First-principles data

compound & symmetry & system & experiment & functional & remark & theoretical VBM–CBM gap [eV] \\
\hline
trigonal Ga2 Ni2 Pb1 & P-3m1, #164 & - & - & HSE06 & - & 0.00 \\
monoclinic Al1 Ga2 Sb1 Te3 & Cm, #8 & - & - & PBEsol0 & - & 1.38 \\
tetragonal Cl5 Fr2 O1 W1 & I4mm, #107 & at p = 2 GPa & - & r2SCAN+SOC & - & 0.00 \\
trigonal H1 Rb1 Sb1 Sc1 & P3m1, #156 & - & - & HSE06 & - & 2.47 \\
tetragonal Ag2 S4 Si1 Zn1 & I-4, #82 & in the Ag₂ZnGeS₄ lattice & unstrained Ag2 S4 Si1 Zn1 (Pc): optical gap = 3.28 eV & HISS & - & 3.31 \\
Ir5Tl & Cmmm & on the lattice of Pt5Tl & - & HISS & - & 0.00 \\
monoclinic Al3 Cd3 O1 S2 Sb3 & Cm, #8 & - & - & r2SCAN & - & 0.00 \\
orthorhombic Al2 As1 Ga2 N3 & Cmm2, #35 & - & - & r2SCAN0 & doubtful & 1.12 \\
rhombohedral Ga1 Ru1 Sr2 & R3m, #160 & (0001) biaxial strain, ε∥ = +1.5%, ε⊥ = 0 & - & M06-SX & - & 0.00 \\
cubic Cs1 Rb1 S1 Zn1 & F-43m, #216 & - & - & HSE06 & - & 2.47 \\
cubic Fe4 Mn1 Sc1 & F-43m, #216 & - & - & PBEsol & - & 0.00 \\
tetragonal Ca3 Ga2 O6 & I4/mmm, #139 & at p = 6 GPa & - & HSE06 & - & 3.54 \\
trigonal Ga2 In2 S1 Te3 & P3m1, #156 & under biaxial strain of -3% in the (0001) plane & - & HSE06+D3(BJ) & - & 1.19 \\
rhombohedral Pb5 Se3 Te2 & R3m, #160 & - & - & r2SCAN & - & 0.90 \\
fluorite CdF2 & Fm-3m & -0.75% uniaxial strain along [111] & unstrained CdF2 (Fm-3m): band gap = 8.0 eV (approximate) & DD-r2SCANH & - & 7.41 \\
monoclinic Bi1 Cd1 Ga1 Se2 Te2 & C2, #5 & - & - & LDA & - & 0.00 \\
Mg3IrNi2In3 & P-62m & - & - & PBEsol & - & 0.00 \\
rhombohedral Co1 H6 Lu1 & R-3m, #166 & under biaxial strain of +1.5% in the (0001) plane & - & mTASK & - & 2.81 \\
tetragonal Pd2 Ta3 & I4/mmm, #139 & under biaxial strain of -1% in the (001) plane & - & r2SCAN-L & - & 0.00 \\
trigonal Al2 O6 W1 & P-31m, #162 & - & - & B3PW91 & - & 4.12 \\
hexagonal Br2 F1 La1 & P6₃/mmc, #194 & - & - & DSH & - & 6.45 \\
monoclinic In3 P1 S3 & Cm, #8 & - & - & M06-SX & - & 1.73 \\
rhombohedral Mg3 S4 Zn1 & R-3m, #166 & in the Mg₃ZnSe₄ lattice & - & HSE06 & - & 2.49 \\
RbCl2F & P4/mmm & +0.5% uniaxial strain along [100] & - & HSE06 & - & 4.16 \\
monoclinic Ge1 K3 Se3 & C2/m, #12 & under biaxial strain of -2.4% in the (010) plane & - & r2SCAN0 & - & 3.76 \\
cubic Au1 Ga1 Hf1 & F-43m, #216 & under biaxial strain of +1% in the (001) plane & - & HSE06 & - & 0.76 \\
tetragonal Cu6 Ni1 Zn1 & P4/mmm, #123 & - & - & LDA (VWN) & - & 0.00 \\
orthorhombic Co3 Fe1 N2 Ni2 Zn2 & Fmmm, #69 & - & - & r2SCAN & - & 0.00 \\
hexagonal Co6 Ga1 Sn4 Zn1 & P6/mmm, #191 & - & - & r2SCAN & - & 0.00 \\
K2ZnCl4 & I4/mmm & on the lattice of Rb2ZnCl4 & - & HSE06 & - & 4.67 \\
ZrAgPdAu & Pmmm & on the lattice of ZrRhPdAu & - & HSE06 & - & 0.00 \\
CoNi5 & P2/m & - & - & HSE06 & - & 0.00 \\